DFT results

LDA predicts that scandium oxide (Sc<sub>2</sub>O<sub>3</sub>) [R3m, #160] (at p = 4 GPa) (remark: doubtful: it includes the strain energy of another functional's geometry) has an enthalpy relative to the R-3c phase of 126.0 meV atom⁻¹.